DFT results

r2SCAN ΔSCF on r2SCAN+rVV10 geometries predicts that a surface In atom (bonded to 5 O, and to Cl of the adsorbate; 1.3 Å below the adsorbate-free surface's top heavy atom) beside reacted TaCl5 (split into Cl4Ta (on In and O) and Cl (on In)) on bare bixbyite In2O3(111) (coverage 0.56 per nm²) (remark: its lab check passed, but had no case like this; other products may be lower) has an indium 3d5/2 core-electron binding energy shift (ΔCEBE) from the same level in the substrate of 0.53 eV, an In 3d5/2 initial-state shift vs. the substrate line of 0.51 eV and an In 3d5/2 core-level shift from the substrate line (final-state part only) of 0.02 eV.